Simulation summary

Task: estimate the r²SCAN result for Tl₂MnGeTe₄ (space group I-42m, no. 121).
Answer: mean specific surface energy of the Wulff polyhedron 0.20 J/m², dominant facet family's share of the equilibrium crystal shape (ECS) area 55 %, flatness of the Wulff polyhedron 1, elongation of the Wulff shape 2.51 and energy of formation of a 5 nm nanocrystal -0.295 eV per atom